Computed values

With BEEF-vdW, we obtain for trimagnesium dinitride(112̄0) in #167 (8.1 Å thick film) (remark: doubtful: it includes the strain energy of another functional's geometry) a γ_surf of 1.57 J m⁻².
Calculations on ScAg₂InO₄(101̄0) in #164 (14.0 Å thick film) with r2SCAN yield a γ_surf of 0.84 J m⁻².
Calculations on SrNiGe₂(100) in #65 (8.3 Å thick film) with MACE-MPA-0 (machine-learned potential) (remark: doubtful: the cells may differ in a second way, such as a distortion that only some of them made, so their differences needn't come from the stated change) yield a γ_surf of 0.79 J m⁻².
Calculations on SrHOCl(112̄0) in #186 (10.3 Å thick film) with HSE06 yield a γ_surf of 0.43 J m⁻².
With MACE-MPA-0 (machine-learned potential), we obtain for Mg₆AuZn(100) in #139 (6.8 Å thick film) a γ_surf of 0.68 J m⁻².
With PBEsol, we obtain for Mg₃ZnO₄(100) in #44 (3.5 Å thick film) a γ_surf of 1.17 J m⁻².
With AM05, we obtain for the (110) surface of ScAgF4 in P21/c (9.7 Å film) (remark: doubtful: it includes the strain energy of another functional's geometry) a γ_surf of 0.41 J m⁻².
Calculations on In₄AlP₃Sb₂(100) in #119 (4.3 Å thick film) with PBEsol yield a γ_surf of 0.50 J m⁻².
Calculations on La₅Se₄S(110) in #139 (9.0 Å thick film) with r2SCAN yield a γ_surf of 0.54 J m⁻².
Calculations on LaRhNiSnAs(100) in #129 (6.4 Å thick film) with PBEsol (remark: doubtful: the cell's symmetry or starting geometry may have kept it from a lower structure) yield a γ_surf of 1.19 J m⁻².
Calculations on Zr₂Ta₂MoC₅(010) in #44 (4.5 Å thick film) with vdW-DF3-opt1 (remark: doubtful: it includes the strain energy of another functional's geometry) yield a γ_surf of 1.90 J m⁻².
Calculations on Ir₃CuZn₄(100) in #139 (4.2 Å thick film) with SG4 (remark: doubtful: it includes the strain energy of another functional's geometry) yield a γ_surf of 1.90 J m⁻².
With r2SCAN+SOC, we obtain for TaMoSi(010) in #46 (9.0 Å thick film) (remark: doubtful: it includes the strain energy of another functional's geometry) a γ_surf of 3.14 J m⁻².
Calculations on Ba₂Zn₂PAsO(010) in #8 (6.1 Å thick film) with SevenNet-l3i5 (machine-learned potential) yield a γ_surf of 0.55 J m⁻².
With SevenNet-l3i5 (machine-learned potential), we obtain for BaV₂CoO₈(101̄0) in #147 (13.4 Å thick film) a γ_surf of 0.45 J m⁻².
With r2SCAN+SOC, we obtain for half-Heusler YbPdBi(110) (11.7 Å thick film) a γ_surf of 0.93 J m⁻².
With PBEsol, we obtain for the (110) surface of monoclinic AlNbO4 in C2/m (10.7 Å film) a γ_surf of 0.91 J m⁻².
Calculations on the (001) surface of CdSe in P42/mnm (10.8 Å film) with Stillinger-Weber (force field) yield a γ_surf of 0.72 J m⁻².
Calculations on the (0001) surface of Y2Pt6P in R-3m (17.0 Å film) with HSE06 (remark: doubtful: it includes the strain energy of another functional's geometry) yield a γ_surf of 0.99 J m⁻².
Calculations on the (110) surface of ScZr2Fe in Pnma (7.7 Å film) with r2SCAN yield a γ_surf of 1.77 J m⁻².
With r2SCAN+rVV10, we obtain for YNiAu(001) in #14 (10.3 Å thick film) a γ_surf of 1.74 J m⁻².
With HSE06, we obtain for the (111) surface of MnIr3 in Pm-3m (8.7 Å film) (remark: doubtful: it includes the strain energy of another functional's geometry) a γ_surf of 2.11 J m⁻².
With LDA, we obtain for AlSnS₂(100) in #140 (3.9 Å thick film) a γ_surf of 0.38 J m⁻².
With PET-OMat-S (machine-learned potential), we obtain for V₂Se₃(010) in #11 (9.8 Å thick film) a γ_surf of 0.53 J m⁻².
Calculations on gallium(II) oxide(001) in #92 (11.2 Å thick film) with MACE-MPA-0 (machine-learned potential) yield a γ_surf of 1.20 J m⁻².
With r2SCAN, we obtain for ZrPd₄Zn₅(110) in #123 (8.7 Å thick film) a γ_surf of 1.39 J m⁻².
With PBEsol, we obtain for the (10-10) surface of CaScBi2 in R-3m (12.2 Å film) a γ_surf of 0.78 J m⁻².
With PBEsol, we obtain for YFO orthoferrite(001) (7.7 Å thick film) a γ_surf of 1.25 J m⁻².
With r2SCAN, we obtain for SmCoSb₂(100) in #129 (4.3 Å thick film) (remark: doubtful) a γ_surf of 0.73 J m⁻².
With PBEsol, we obtain for the (10-10) surface of Mg2Ni3P in P63/mmc (4.2 Å film) a γ_surf of 1.74 J m⁻².
Calculations on the (110) surface of Ba3Ga2Si4 in C2/m (7.9 Å film) with LDA (remark: doubtful: it includes the strain energy of another functional's geometry) yield a γ_surf of 0.84 J m⁻².
With PBEsol, we obtain for Bi₃Se₃O(0001) in #176 (6.0 Å thick film) a γ_surf of 0.28 J m⁻².